First-principles data

AgSbS2 (space group C2/c)
functional: PBEsol
ρ: 5.891 g/cc
average nearest-neighbour interatomic distance: 2.555 Å
unit-cell parameter a: 7.745 Å
b-axis lattice constant: 7.787 Å
lattice parameter c: 6.674 Å
conventional unit-cell parameter β: 124.6 deg
experimental value: AgSbS2 (phase not stated): density 5.2 g/cm³